When GaCuC4N4 in P-43m (+0.75% strain applied along the [111] axis) is calculated with r2SCAN, the computed band gap is 3.34 eV.
We ran PBEsol on Zn2BeTe3 in P3m1 (external pressure of 2 GPa) and found that its computed band gap is 1.80 eV.
When AlB2N3 in Cm (+2% biaxial strain in the (001) plane) is calculated with PBEsol0, the computed band gap is 4.65 eV.
We ran HSE06 on 3C-SiC in F-43m and found that its computed band gap is 2.25 eV. In the lab, it shows a band gap of 2.2 eV (3C, bulk).
When Al5GaAs6 in P3m1 is calculated with HSE06, the computed band gap is 2.04 eV.
We ran PBEsol+DMFT on AuCoBa2N in P4/mmm and found that its computed band gap is 0.00 eV.
When Ga7P2AsSb4 in R3m is calculated with r2SCAN0, the computed band gap is 0.77 eV.
We ran HISS+SOC on InGaAsSb in P4mm (-0.75% biaxial strain in the (001) plane) and found that its computed band gap is 0.00 eV.
When SrH2PbO2BrCl in Cm is calculated with r2SCANh, the computed band gap is 4.44 eV.
We ran r2SCAN on 2H-AuAlO2 in P63/mmc and found that its computed band gap is 0.99 eV.
We ran HISS on LaAlSn in P-6m2 and found that its computed band gap is 0.00 eV.
We ran PBEsol on InAl6Sb7 in R3m and found that its computed band gap is 0.83 eV.
We ran HSE06 on Zr3TiO8 in P-43m (+1.6% biaxial strain in the (001) plane) and found that its computed band gap is 5.06 eV.
We ran HISS on Al2Li2SeS3 in C2 and found that its computed band gap is 4.75 eV.
We ran HSE06 on Rb3ClI2 in P-3m1 and found that its computed band gap is 4.78 eV.
We ran PBE0 on Mg2Hg2ZnS5 in I-4m2 and found that its computed band gap is 2.76 eV.